Compound, Symmetry, System, Functional, Remark, Lowest zone-center optical phonon frequency (negative if imaginary) [cm^-1]
Ca4AgSnN2, Amm2, -, PET-OMAD-S (machine-learned potential), -, 64.66
CaVIrGe2, I-4m2, -, SevenNet-l3i5 (machine-learned potential), -, 45.49
AuCuZn2, Pmmn, -0.8% biaxial strain in the (001) plane, PBEsol, -, 65.32
FeIr4Si2, R-3m, -, PET-OMat-S (machine-learned potential), -, 108.1
Cu5AuAgIn5, Cm, -, SevenNet-l3i5 (machine-learned potential), -, 28.65
Co2AgCu3Al2, R3m, -, SevenNet-l3i5 (machine-learned potential), -, 72.75
Mn5AlSi4, P4/mmm, -, PET-OMat-S (machine-learned potential), doubtful: it relaxed to a cell whose proportions differ from the given one's by over 8%, 84.45
Al7N3P3As, Imm2, -, PET-OMAD-S (machine-learned potential), -, 67.15
GeTi2C2Sn, I-4m2, -, PET-OMat-S (machine-learned potential), -, -38.64
Ta4TiCrFe2, P4/mmm, -, MACE-MPA-0 (machine-learned potential), -, 61.12
Ir2NiSn, P4/mmm, -, PBEsol, -, 91.40
In2Al3P4Sb, Imm2, -, PBEsol, -, 57.04
CsZnBi, P4/nmm, -, LDA, -, 15.62
Y3Zn4Al2, C2/m, -, PBEsol, -, 41.48
C9H3Br2NO2S, C2/c, -, rVV10, -, 28.20
Fe7Pd, Pmmm, -, PBEsol, -, 87.17
TiNi4Pt5, P4/mmm, -, EAM (force field), -, 37.79
Hf3Zr3Ge2Si, P-62m, -, PET-OMat-S (machine-learned potential), -, 79.91
InPS3, Immm, -, LDA, doubtful: it relaxed to a cell whose proportions differ from the given one's by over 8%, 20.88
Cd2AuGaSe4, I-42m, -, PET-MAD-S 1.6 (machine-learned potential), -, -34.54
Mo3Co3Pt2, Pmm2, -, r²SCAN, -, 66.04
Cd3ZnSe3Te, Pm, -, Stillinger-Weber (force field), -, 69.99
C2H4N4, P21/c, at 0.5 GPa, r2SCAN+D3(BJ), -, 41.81
NbV2Ge, Ama2, -, PET-MAD-S 1.6 (machine-learned potential), -, 115.2
CrPSiO, Pmc21, -, PET-OMat-S (machine-learned potential), not the ground state, -64.97
Sr2Ti2Sb2OF2, I4/mmm, +1.5% biaxial strain in the (001) plane, PBEsol, -, 76.77
V3RuNi3Si5, R3m, -, MACE-MPA-0 (machine-learned potential), -, 47.26
B3AlN3As, Pmm2, -, PBEsol, -, 102.8
RbReF6, Fm-3m, -, SevenNet-0 (machine-learned potential), -, 25.16
Ti5Ga, Cmmm, -, PBEsol, -, 153.6
Cs2PbCl4, C2/m, -, PET-OMat-S (machine-learned potential), -, 32.16
Ti6Al2O, Fm-3m, -, SevenNet-0 (machine-learned potential), -, 49.78